{"formula": "cubic Y2O3", "case": "substitutional Fe on the Y site (Fe_Y), Wyckoff 8a site, 6-fold coordinated by O, mean neighbour distance 2.28 Å", "xc": "hybrid DFT (HSE06)", "remark": "this method missed its lab check on levels", "zero phonon line (hole capture at charge -1) [eV]": 3.30, "relaxation energy (hole capture at charge -1) [eV]": 1.24, "mean phonon energy (hole capture at charge -1) [meV]": 56, "lower bound on the Huang Rhys factor (hole capture at charge -1)": 22.2, "classical barrier to nonradiative capture (hole capture at charge -1) [eV]": 0.86, "emission peak if radiative (hole capture at charge -1) [eV]": 2.06}
{"formula": "o-HfO2", "sg": "#29", "case": "substitutional N on the O site (N_O), 4-coordinate O site, mean O–Hf bond length 2.18 Å, spin-only moments 1 μB (charge 0) and 0 μB (charge -1), charge 0 in a higher-lying local minimum", "xc": "hybrid DFT (HSE06)", "remark": "such barriers missed their lab check, and real ones can be far lower", "classical capture barrier from the configuration-coordinate curves (electron capture at charge 0) [eV]": 1.98, "Marcus capture barrier (electron capture at charge 0) [eV]": 2.19, "Marcus capture barrier (hole capture at charge -1) [eV]": 0.03}
{"formula": "H–Si(100)(2×1) with one Si–H bond per dimer atom", "case": "band of the C-C stretch of CH3 bonded to C (mixed with the N-C stretch of CH2 bonded to C and N; Si-N stretch of N bonded to two C and Si; the lower in wavenumber of 2 such; one mode per cell) at the reacting site after the step Si-H* + Hf(NEtMe)4 → Si-NEtMe* + HfH(NEtMe)3, simulation cell of 1.2 nm²", "xc": "DFT (PBEsol)", "remark": "not checked against measurements; the product may have lower forms; rough, from few k-points", "infrared intensity (per cell, summed over both in-plane directions) [km/mol]": 33}
{"formula": "orthorhombic Mo2C", "sg": "#60", "case": "rhodium impurity atoms dissolved, chemical potentials bounded by the elemental phases or spontaneous vacancy formation, competing compounds not considered", "xc": "PBEsol on r²SCAN geometries", "remark": "the same calculation in r2SCAN missed its lab check", "equilibrium activation energy of diffusion by Mo vacancies, from its most stable site (Mo-rich) [eV]": 5.39, "equilibrium activation energy of diffusion by Mo vacancies, from its most stable site (C-rich) [eV]": 5.09}